Simulation summary

Within GGA-PBEsol, a Hf atom occupying a La lattice site (HfLa) in cubic SrLa₂O₄ (space group Fd-3m, no. 227) (1 out of 8) is found to have a substitution energy of 0.7 eV.

Ag substituting for Ca in CaCuO2 (space group P4/mmm) (1 in 8) was studied in r2SCAN+D3(BJ)-ATM+SOC, where its substitution energy equals 6.9 eV.

Within GGA-PBEsol, an In atom occupying a Sn lattice site (InSn) (site 1 of 6) in monoclinic Sn₃Ge₂ (space group C2, no. 5) (1 out of 18) is found to have a substitution energy of 0.3 eV.

Within DFT-LDA, Zn substituting for Al (3-fold site) in YAl3C3 (space group P63/mmc) (1 in 24) (remark: doubtful: it includes the strain energy of another functional's geometry) is found to have a substitution energy of 2.3 eV.